Relaxed structures from a DFT study of Sb on Ge's site next to a vacancy of Ge in Ge (Fd-3m)

They can include metastable forms and reference structures, such as a clean host or a free molecule. Learned potentials proposed many of the starting structures, and made any amorphous part.

A periodic cell (Ge438Sb, charge -2, net moment 1 μB), relaxed in r2SCAN:
439
Lattice="-14.19 8.514 17.028 -8.514 -17.028 -14.19 5.676 -5.676 22.7039" pbc="T T T"
Ge -8.444 -17.099 -11.418
Ge -7.108 -15.649 -9.939
Ge -8.506 -14.205 -8.526
Ge -5.676 -11.362 -8.517
Ge -7.11 -18.442 -7.115
Ge -9.931 -15.613 -7.099
Ge -12.771 -12.773 -7.095
Ge -7.099 -12.781 -7.101
Ge -8.51 -17.033 -5.678
Ge -11.348 -14.194 -5.68
Ge -5.675 -14.203 -5.687
Ge -8.51 -11.356 -5.679
Ge -5.675 -8.516 -5.675
Ge -7.099 -15.609 -4.26
Ge -15.611 -12.77 -4.255
Ge -9.933 -12.772 -4.26
Ge -7.097 -9.934 -4.257
Ge -4.257 -7.094 -4.256
Ge -5.675 -17.028 -2.844
Ge -8.512 -14.189 -2.838
Ge -17.03 -11.353 -2.834
Ge -11.348 -11.352 -2.84
Ge -5.674 -11.353 -2.838
Ge -8.511 -8.513 -2.834
Ge -5.669 -5.672 -2.832
Ge -7.096 -18.446 -1.424
Ge -9.935 -15.607 -1.42
Ge -4.26 -15.609 -1.422
Ge -12.771 -12.768 -1.421
Ge -7.097 -12.768 -1.418
Ge -15.614 -9.93 -1.415
Ge -9.935 -9.931 -1.417
Ge -4.256 -9.93 -1.419
Ge -7.091 -7.092 -1.417
Ge -4.244 -4.255 -1.414
Ge -5.676 -19.865 -0.003
Ge -8.514 -17.028 -0.002
Ge -11.353 -14.189 0
Ge -5.676 -14.188 0
Ge -14.191 -11.353 -0.001
Ge -8.513 -11.349 0.004
Ge -2.837 -11.347 0.003
Ge -17.039 -8.513 0
Ge -11.355 -8.515 0.005
Ge -5.668 -8.508 0.005
Ge -8.511 -5.674 0.005
Ge -2.815 -5.658 0.016
Ge -5.664 -2.835 0.005
Ge -4.258 -18.447 1.417
Ge -7.097 -15.608 1.419
Ge -15.612 -12.772 1.416
Ge -9.937 -12.768 1.421
Ge -4.258 -12.767 1.419
Ge -18.467 -9.902 1.436
Ge -12.781 -9.931 1.424
Ge -7.093 -9.928 1.42
Ge -15.618 -7.097 1.421
Ge -9.935 -7.094 1.42
Ge -4.242 -7.086 1.42
Ge -7.088 -4.256 1.42
Ge -1.368 -4.24 1.417
Ge -4.237 -1.422 1.424
Ge -5.676 -17.027 2.838
Ge -14.194 -14.189 2.84
Ge -8.514 -14.186 2.839
Ge -2.837 -14.186 2.839
Ge -11.359 -11.352 2.841
Ge -17.024 -11.34 2.816
Ge -5.669 -11.342 2.84
Ge -14.201 -8.515 2.847
Ge -8.513 -8.511 2.841
Ge -2.811 -8.485 2.846
Ge -11.354 -5.676 2.841
Ge -5.664 -5.67 2.842
Ge -8.509 -2.838 2.84
Ge -2.802 -2.833 2.841
Ge -19.946 -8.575 2.899
Ge -18.466 -7.139 4.246
Ge -1.369 -7.043 4.24
Ge -4.254 -21.288 4.259
Ge -7.094 -18.448 4.258
Ge -9.935 -15.605 4.258
Ge -4.257 -15.608 4.257
Ge -12.784 -12.765 4.263
Ge -7.093 -12.765 4.256
Ge -15.639 -9.919 4.265
Ge -9.938 -9.931 4.256
Ge -4.243 -9.917 4.254
Ge -12.779 -7.094 4.257
Ge -7.091 -7.091 4.255
Ge -15.619 -4.269 4.255
Ge -9.933 -4.257 4.256
Ge -4.238 -4.248 4.251
Ge -7.088 -1.419 4.257
Ge -1.373 -1.413 4.255
Ge -4.246 1.416 4.258
Ge 0.061 -2.879 5.624
Ge -5.674 -19.867 5.677
Ge -8.514 -17.027 5.676
Ge -2.84 -17.03 5.677
Ge -11.359 -14.187 5.676
Ge -5.676 -14.188 5.675
Ge -14.219 -11.355 5.677
Ge -8.517 -11.35 5.676
Ge -2.834 -11.345 5.676
Ge -17.138 -8.605 5.715
Ge -11.362 -8.517 5.678
Ge -5.67 -8.509 5.676
Ge -19.872 -5.709 5.676
Ge -14.219 -5.702 5.68
Ge -8.513 -5.677 5.677
Ge -2.818 -5.667 5.673
Ge -11.36 -2.847 5.678
Ge -5.665 -2.839 5.673
Ge -8.513 -0.004 5.675
Ge -2.82 -0.011 5.663
Ge -18.702 -10.168 6.931
Ge -4.253 -18.453 7.099
Ge -12.777 -15.606 7.099
Ge -7.095 -15.609 7.095
Ge -15.633 -12.766 7.119
Ge -9.938 -12.769 7.095
Ge -4.255 -12.769 7.092
Ge -12.789 -9.938 7.09
Ge -7.095 -9.93 7.091
Ge -1.412 -9.922 7.088
Ge -15.662 -7.143 7.076
Ge -9.938 -7.097 7.091
Ge -4.247 -7.087 7.087
Ge -18.458 -4.275 7.087
Ge -12.788 -4.272 7.091
Ge -7.091 -4.256 7.09
Ge -1.394 -4.238 7.075
Ge -15.615 -1.426 7.093
Ge -9.937 -1.424 7.093
Ge -4.247 -1.417 7.09
Ge -7.094 1.417 7.095
Ge -2.838 -19.881 8.514
Ge -5.676 -17.031 8.513
Ge -14.195 -14.183 8.516
Ge -8.517 -14.189 8.513
Ge -2.838 -14.191 8.513
Ge -11.362 -11.35 8.512
Ge -5.676 -11.351 8.512
Ge -17.103 -11.316 8.466
Ge -19.845 -8.574 8.464
Ge -14.215 -8.522 8.509
Ge -8.516 -8.514 8.512
Ge -2.834 -8.509 8.511
Ge -17.04 -5.696 8.508
Ge -11.36 -5.682 8.512
Ge -5.67 -5.674 8.51
Ge 0.003 -5.672 8.503
Ge -14.196 -2.846 8.513
Ge -8.513 -2.841 8.512
Ge -2.827 -2.841 8.506
Ge -11.353 -0.003 8.514
Ge -5.671 -0.004 8.51
Ge -8.513 2.836 8.514
Ge -7.091 -18.452 9.937
Ge -1.418 -18.465 9.936
Ge -9.935 -15.609 9.934
Ge -4.256 -15.614 9.933
Ge -12.776 -12.771 9.936
Ge -7.096 -12.771 9.932
Ge -1.418 -12.771 9.929
Ge -15.64 -9.951 9.912
Ge -9.938 -9.934 9.929
Ge -4.255 -9.931 9.928
Ge -18.467 -7.123 9.909
Ge -12.785 -7.102 9.925
Ge -7.095 -7.093 9.927
Ge -1.414 -7.089 9.928
Ge -15.619 -4.268 9.926
Ge -9.938 -4.26 9.928
Ge -4.253 -4.252 9.928
Ge 1.423 -4.251 9.921
Ge -18.451 -1.425 9.931
Ge -12.776 -1.422 9.931
Ge -7.095 -1.42 9.93
Ge -1.421 -1.416 9.93
Ge -9.936 1.419 9.934
Ge -4.257 1.419 9.93
Ge -4.231 -21.311 9.951
Ge -5.664 -19.877 11.343
Ge -8.513 -17.029 11.35
Ge -2.837 -17.038 11.349
Ge -2.838 -11.352 11.349
Ge -14.204 -11.349 11.343
Ge -17.036 -8.518 11.34
Ge -11.359 -8.515 11.348
Ge -5.676 -8.513 11.349
Ge 0 -8.512 11.35
Ge -14.196 -5.68 11.35
Ge -8.515 -5.677 11.348
Ge -2.837 -5.675 11.349
Ge -11.354 -2.84 11.349
Ge 0.002 -2.838 11.345
Ge -11.353 -14.188 11.353
Ge -5.676 -14.192 11.35
Ge -0.001 -14.194 11.351
Ge -8.516 -11.351 11.35
Ge -17.03 -2.844 11.35
Ge -5.675 -2.839 11.35
Ge -14.19 0 11.353
Ge -8.514 -0.002 11.351
Ge -2.838 -0.001 11.352
Ge -11.351 2.839 11.356
Ge -5.674 2.837 11.351
Ge -4.257 -18.456 12.771
Ge -12.772 -15.609 12.772
Ge -7.096 -15.611 12.771
Ge -1.421 -15.616 12.768
Ge -15.61 -12.773 12.77
Ge -9.934 -12.771 12.772
Ge -4.257 -12.772 12.769
Ge -18.455 -9.939 12.76
Ge -12.779 -9.935 12.766
Ge -7.096 -9.932 12.768
Ge -1.42 -9.933 12.768
Ge -15.617 -7.1 12.765
Ge -9.938 -7.095 12.766
Ge -4.258 -7.094 12.767
Ge 1.42 -7.093 12.768
Ge -18.452 -4.263 12.765
Ge -12.776 -4.256 12.768
Ge -7.098 -4.256 12.769
Ge -1.418 -4.255 12.767
Ge -15.612 -1.419 12.77
Ge -9.937 -1.419 12.77
Ge -4.26 -1.417 12.771
Ge -12.775 1.423 12.775
Ge -7.097 1.42 12.769
Ge -9.941 4.264 12.778
Ge -11.352 -17.028 14.191
Ge -5.674 -17.032 14.187
Ge -14.191 -14.188 14.192
Ge -8.513 -14.19 14.191
Ge -2.837 -14.193 14.188
Ge -5.676 -11.352 14.189
Ge -0.001 -11.354 14.189
Ge -17.031 -11.349 14.185
Ge -11.355 -11.35 14.189
Ge -14.193 -8.513 14.188
Ge -8.516 -8.513 14.188
Ge -2.839 -8.514 14.188
Ge -17.029 -5.676 14.188
Ge -11.353 -5.674 14.188
Ge -5.677 -5.675 14.188
Ge -0.001 -5.675 14.188
Ge -14.189 -2.833 14.192
Ge -8.515 -2.837 14.19
Ge -2.838 -2.838 14.188
Ge -17.024 0.004 14.193
Ge -11.351 0.004 14.192
Ge -5.678 0.001 14.191
Ge -14.189 2.849 14.192
Ge -8.514 2.839 14.186
Ge -11.352 5.678 14.21
Ge -9.934 -15.609 15.61
Ge -4.258 -15.612 15.608
Ge -12.771 -12.771 15.611
Ge -7.095 -12.771 15.609
Ge -1.42 -12.773 15.609
Ge -15.612 -9.934 15.606
Ge -9.934 -9.931 15.608
Ge -4.257 -9.933 15.609
Ge 1.416 -9.934 15.607
Ge -12.774 -7.092 15.606
Ge -7.097 -7.094 15.608
Ge -1.42 -7.095 15.607
Ge -15.611 -4.253 15.607
Ge -9.937 -4.253 15.61
Ge -4.258 -4.256 15.608
Ge 1.419 -4.257 15.607
Ge -12.773 -1.409 15.615
Ge -7.099 -1.416 15.611
Ge -1.42 -1.418 15.608
Ge -15.606 1.427 15.613
Ge -9.931 1.426 15.611
Ge -4.26 1.422 15.611
Ge -12.8 4.278 15.629
Ge -8.513 -17.03 17.028
Ge -11.352 -14.19 17.031
Ge -5.674 -14.191 17.028
Ge -14.192 -11.35 17.029
Ge -8.514 -11.351 17.029
Ge -2.836 -11.352 17.03
Ge -17.028 -8.511 17.027
Ge -11.353 -8.51 17.026
Ge -5.676 -8.513 17.029
Ge 0.001 -8.512 17.028
Ge -14.19 -5.671 17.027
Ge -8.515 -5.673 17.029
Ge -2.837 -5.675 17.028
Ge 2.838 -5.674 17.029
Ge -11.351 -2.831 17.032
Ge -5.676 -2.836 17.028
Ge 0.001 -2.838 17.028
Ge -14.187 0.013 17.04
Ge -8.515 0.003 17.031
Ge -2.838 0.001 17.028
Ge -11.366 2.837 17.013
Ge -14.119 5.755 17.1
Ge -7.095 -15.608 18.447
Ge -15.61 -12.771 18.448
Ge -9.933 -12.77 18.448
Ge -4.257 -12.771 18.449
Ge -12.772 -9.929 18.445
Ge -7.096 -9.932 18.449
Ge -1.416 -9.933 18.449
Ge -15.61 -7.091 18.444
Ge -9.935 -7.092 18.448
Ge -4.257 -7.094 18.448
Ge 1.423 -7.098 18.45
Ge -12.773 -4.251 18.448
Ge -7.097 -4.253 18.449
Ge -1.416 -4.26 18.448
Ge -15.609 -1.41 18.449
Ge -4.256 -1.42 18.45
Ge -7.098 1.421 18.45
Ge -12.773 -15.608 18.451
Ge -9.94 -1.407 18.455
Ge -12.785 1.451 18.463
Sb -10.205 4.54 18.716
Ge -12.525 6.867 18.688
Ge -14.193 -14.19 19.872
Ge -8.515 -14.191 19.868
Ge -17.03 -11.351 19.867
Ge -5.676 -11.352 19.869
Ge -11.354 -11.349 19.865
Ge -14.192 -8.51 19.865
Ge -8.515 -8.512 19.868
Ge -2.835 -8.513 19.869
Ge 2.85 -8.505 19.876
Ge -11.353 -5.672 19.868
Ge -5.676 -5.674 19.867
Ge 0.006 -5.676 19.868
Ge -14.186 -2.828 19.87
Ge -8.515 -2.831 19.867
Ge -2.834 -2.839 19.866
Ge -11.348 0.028 19.87
Ge -5.676 0.001 19.866
Ge -8.509 2.83 19.874
Ge -14.091 2.951 19.92
Ge -12.51 4.528 21.114
Ge -12.774 -12.764 21.284
Ge -7.098 -12.771 21.288
Ge -15.608 -9.932 21.284
Ge -9.935 -9.933 21.286
Ge -4.256 -9.932 21.287
Ge -12.772 -7.095 21.286
Ge -7.096 -7.093 21.286
Ge -1.413 -7.096 21.288
Ge 4.282 -7.108 21.306
Ge -15.607 -4.252 21.284
Ge -9.934 -4.252 21.287
Ge -4.255 -4.256 21.287
Ge 1.426 -4.263 21.29
Ge -12.767 -1.402 21.283
Ge -7.098 -1.413 21.29
Ge -1.418 -1.42 21.287
Ge -9.943 1.444 21.314
Ge -14.199 -11.357 22.709
Ge -8.519 -11.354 22.708
Ge -11.357 -8.517 22.709
Ge -5.676 -8.514 22.706
Ge -14.191 -5.675 22.706
Ge -8.516 -5.675 22.707
Ge -2.834 -5.676 22.705
Ge 2.854 -5.676 22.705
Ge -11.353 -2.829 22.704
Ge -5.677 -2.836 22.704
Ge 0.005 -2.839 22.703
Ge -14.183 0.022 22.703
Ge -8.522 0.005 22.706
Ge -2.839 0.001 22.703
Ge -11.405 2.907 22.659
Ge -15.595 -12.789 24.137
Ge -12.774 -9.943 24.125
Ge -7.098 -9.934 24.123
Ge -15.609 -7.099 24.123
Ge -9.935 -7.097 24.124
Ge -4.255 -7.096 24.124
Ge -12.77 -4.254 24.121
Ge -7.095 -4.257 24.125
Ge -1.413 -4.259 24.125
Ge -9.933 -1.417 24.129
Ge -4.257 -1.419 24.125
Ge -12.753 1.441 24.108
Ge -7.099 1.421 24.126
Ge -9.93 4.244 24.106
Ge -14.195 -8.524 25.545
Ge -8.519 -8.52 25.546
Ge -11.355 -5.677 25.544
Ge -5.676 -5.678 25.544
Ge 0.012 -5.678 25.541
Ge -14.189 -2.833 25.54
Ge -8.516 -2.839 25.546
Ge -2.835 -2.839 25.542
Ge -11.356 0.009 25.539
Ge -5.678 0.002 25.542
Ge -8.52 2.843 25.542
Ge -11.353 5.677 25.517
Ge -11.369 -11.37 25.554
Ge -12.774 -7.102 26.959
Ge -7.098 -7.099 26.961
Ge -9.935 -4.26 26.963
Ge -4.256 -4.258 26.962
Ge -12.768 -1.417 26.959
Ge -7.096 -1.419 26.963
Ge -1.418 -1.42 26.962
Ge -9.932 1.418 26.96
Ge -11.358 -8.525 28.381
Ge -8.516 -5.68 28.383
Ge -11.354 -2.839 28.382
Ge -5.676 -2.839 28.382
Ge 0.004 -2.842 28.377
Ge -8.516 0 28.383
Ge -11.354 2.841 28.374
Ge -12.773 -4.261 29.799
Ge -7.097 -4.259 29.799
Ge -9.934 -1.421 29.8
Ge -4.258 -1.419 29.801
Ge -7.096 1.419 29.8
Ge -9.934 4.257 29.795
Ge -11.353 -5.681 31.219
Ge -8.514 -2.839 31.221
Ge -11.352 0.001 31.218
Ge -5.676 0 31.222
Ge -8.516 2.84 31.218
Ge -9.936 -4.259 32.637
Ge -7.097 -1.419 32.64
Ge -9.933 1.419 32.638
Ge -11.353 -2.837 34.055
Ge -8.513 0.003 34.062
Ge -9.938 -1.418 35.476
Ge -7.095 1.419 35.487
Ge -8.516 2.841 36.905
